optB86b-vdW run on As2 Ca1 Ni2 Y1 (P-3m1, No. 164) finished: density of states within about 0.2 eV of the Fermi level = 0.419 states/eV per atom
SCAN run on Pd2 W1 (I4/mmm, No. 139) finished: density of states within about 0.2 eV of the Fermi level = 0.617 states/eV per atom, mean Fermi velocity = 2.000 10⁵ m/s
HSE06 hybrid DFT run on Ni2 Sn1 (Pmmn, No. 59) finished: density of states within about 0.2 eV of the Fermi level = 0.265 states/eV per atom
r2SCAN meta-GGA run on ordered TaGe0.25Sn0.75 (Cmmm, No. 65) finished: density of states within about 0.2 eV of the Fermi level = 0.520 states/eV per atom
r²SCAN+rVV10 run on ordered PtSe1.5Te0.5 (P3m1, No. 156), under uniaxial strain of -1% in the [1-100] direction finished: density of states within about 0.2 eV of the Fermi level = 0.255 states/eV per atom
DFT-LDA run on As1 Ni5 Si1 (P4/mmm, No. 123), under uniaxial strain of -1% in the [001] direction finished: density of states within about 0.2 eV of the Fermi level = 0.592 states/eV per atom
SCAN run on Ba1 P1 Ru1 (P4/nmm, No. 129) finished: density of states within about 0.2 eV of the Fermi level = 0.570 states/eV per atom
HSE12s run on Ga1 Ni1 Pd1 Ti1 (F-43m, No. 216) finished: density of states within about 0.2 eV of the Fermi level = 0.600 states/eV per atom, mean Fermi velocity = 4.092 10⁵ m/s
DFT (PBEsol) run on Al1 Mg1 Sc2 (Fm-3m, No. 225) finished: density of states within about 0.2 eV of the Fermi level = 0.659 states/eV per atom, mean Fermi velocity = 3.087 10⁵ m/s, shear modulus (Hill average) = 44.40 GPa, Young's modulus (Hill average) = 109.4 GPa, elastic constant C11 = 92.96 GPa, elastic constant C12 = 55.62 GPa
DFT (PBEsol) run on Nb2Ni2GeSi (P4mm) finished: density of states within about 0.2 eV of the Fermi level = 0.818 states/eV per atom, shear modulus (Hill average) = 97.61 GPa, Young's modulus (Hill average) = 253.7 GPa, elastic constant C11 = 298.3 GPa, elastic constant C12 = 170.5 GPa, elastic constant C13 = 155.1 GPa
DFT (PBEsol) run on La2YTi (Pmmm), on the lattice of La2YSc (remark: doubtful: it relaxed to a cell whose proportions differ from the given one's by over 8%) finished: density of states within about 0.2 eV of the Fermi level = 1.513 states/eV per atom, mean Fermi velocity = 2.391 10⁵ m/s, Drude plasma energy (mean over directions) = 3.390 eV, resistivity times mean free path, ρλ (mean over directions) = 14.14 10⁻¹⁶ Ω m²
HSE06 hybrid DFT run on B1 Pd2 (Pnnm, No. 58) finished: density of states within about 0.2 eV of the Fermi level = 0.210 states/eV per atom
DFT-LDA run on Al3 Ru1 Ta2 (R-3m, No. 166), using the Hf2RuAl3 cell parameters finished: density of states within about 0.2 eV of the Fermi level = 0.761 states/eV per atom
r²SCAN+SOC run on C1 La1 Mo2 Si2 (P4/mmm, No. 123) finished: density of states within about 0.2 eV of the Fermi level = 0.442 states/eV per atom
revTPSS run on Cd4 S5 Sn1 (I4/mmm, No. 139) finished: density of states within about 0.2 eV of the Fermi level = 0.109 states/eV per atom
HSE06 hybrid DFT run on Nb1 Ni5 (Cmmm, No. 65) (remark: doubtful: the average over energy may be far from the value at the Fermi level itself, and can even change the other way) finished: density of states within about 0.2 eV of the Fermi level = 0.448 states/eV per atom
DFT (PBEsol) run on CoPd7 (Fm-3m) finished: density of states within about 0.2 eV of the Fermi level = 1.606 states/eV per atom, spin polarisation near the Fermi level = -48.50 %, largest spin moment on one atom = 2.194 μB
LDA+SOC run on ZrPd2Ga (Fm-3m) finished: density of states within about 0.2 eV of the Fermi level = 0.679 states/eV per atom, mean Fermi velocity = 3.862 10⁵ m/s
r²SCAN-L run on Ni3 Sn4 (C2/m, No. 12) finished: density of states within about 0.2 eV of the Fermi level = 0.419 states/eV per atom
r²SCAN+D3(BJ) run on Ag3 As1 Se4 (P-43m, No. 215), biaxially strained by -2.4% in the (111) plane finished: density of states within about 0.2 eV of the Fermi level = 0.359 states/eV per atom
DFT-LDA run on TiCuGeSi (P4/nmm) finished: density of states within about 0.2 eV of the Fermi level = 0.499 states/eV per atom
DFT (PBEsol) run on Ca2Mn4PbGe3 (Amm2) finished: density of states within about 0.2 eV of the Fermi level = 0.458 states/eV per atom, spin polarisation near the Fermi level = 0.90 %, shear modulus (Hill average) = 41.89 GPa, Young's modulus (Hill average) = 107.9 GPa, largest spin moment on one atom = 2.172 μB, Poisson's ratio (Hill average) = 0.288
MS-B86bl run on Pt2 Se6 Ti1 (P-3m1, No. 164), pressure: 4 GPa finished: density of states within about 0.2 eV of the Fermi level = 0.233 states/eV per atom
DFT (PBEsol) run on Ag2 Ba2 In1 (Immm, No. 71) finished: density of states within about 0.2 eV of the Fermi level = 0.642 states/eV per atom, shear modulus (Hill average) = 15.39 GPa, Young's modulus (Hill average) = 40.48 GPa, Drude plasma energy (mean over directions) = 3.401 eV, resistivity times mean free path, ρλ (mean over directions) = 20.20 10⁻¹⁶ Ω m², Poisson's ratio (Hill average) = 0.316
r2SCAN meta-GGA run on B2 ruthenium monoaluminide (Pm-3m, No. 221), under uniaxial strain of -3.6% in the [001] direction finished: density of states within about 0.2 eV of the Fermi level = 0.724 states/eV per atom, mean Fermi velocity = 5.991 10⁵ m/s, Drude plasma energy (mean over directions) = 8.124 eV, Drude plasma energy (in the basal plane) = 8.046 eV, Drude plasma energy (along c) = 8.280 eV, resistivity times mean free path, ρλ (mean over directions) = 5.574 10⁻¹⁶ Ω m²
DFT (PBEsol) run on Al3 Cu2 Pd1 (P4/mmm, No. 123) finished: density of states within about 0.2 eV of the Fermi level = 0.234 states/eV per atom, Drude plasma energy (mean over directions) = 6.368 eV, Drude plasma energy (in the basal plane) = 6.832 eV, Drude plasma energy (along c) = 5.320 eV, resistivity times mean free path, ρλ (mean over directions) = 11.64 10⁻¹⁶ Ω m², resistivity times mean free path, ρλ (in the basal plane) = 10.21 10⁻¹⁶ Ω m²
DFT-LDA run on Co1 Ge3 La1 (I4mm, No. 107) finished: density of states within about 0.2 eV of the Fermi level = 0.387 states/eV per atom
r²SCAN+SOC run on vanadium(IV) telluride (P-3m1, No. 164), +3.6% shear deformation between [1-100] and [0001] (remark: doubtful: the cells may be in different spin or electronic states, so their differences needn't come from the stated change) finished: density of states within about 0.2 eV of the Fermi level = 0.701 states/eV per atom, largest spin moment on one atom = 1.673 μB
DFT (PBEsol) run on C1 Ga2 Ru2 Y1 (P4/mmm, No. 123) finished: density of states within about 0.2 eV of the Fermi level = 0.508 states/eV per atom, shear modulus (Hill average) = 97.53 GPa, Young's modulus (Hill average) = 247.4 GPa, elastic constant C11 = 385.3 GPa, elastic constant C12 = 128.0 GPa, elastic constant C13 = 90.09 GPa
DFT (PBEsol) run on ZrRuNiSi2 (I-4m2) finished: density of states within about 0.2 eV of the Fermi level = 0.471 states/eV per atom, shear modulus (Hill average) = 99.50 GPa, Young's modulus (Hill average) = 255.6 GPa, elastic constant C11 = 300.3 GPa, elastic constant C12 = 146.9 GPa, elastic constant C13 = 136.2 GPa
DFT (PBEsol) run on La2 Mg2 Pd1 (I4/mmm, No. 139) (remark: doubtful) finished: density of states within about 0.2 eV of the Fermi level = 0.853 states/eV per atom
DFT-LDA run on Al1 Hf1 In1 Sc1 (I4/mmm, No. 139) finished: density of states within about 0.2 eV of the Fermi level = 0.963 states/eV per atom